DFT results

Crystal, Case, Method, Remark, Total ionization cross section at an incident electron energy of 12 eV [Å²], Total ionization cross section at an incident electron energy of 15 eV [Å²], Total ionization cross section at an incident electron energy of 20 eV [Å²], Total ionization cross section at an incident electron energy of 30 eV [Å²], Total ionization cross section at an incident electron energy of 50 eV [Å²], Total ionization cross section at an incident electron energy of 70 eV [Å²]
gaseous c-C5HF7, "name: 1,3,3,4,4,5,5-heptafluorocyclopentene", binary-encounter-Bethe (BEB) theory on Hartree-Fock orbitals with an ωB97M-V threshold, not checked against measurements, 0.0283, 0.292, 1.17, 4.84, 9.69, 11.9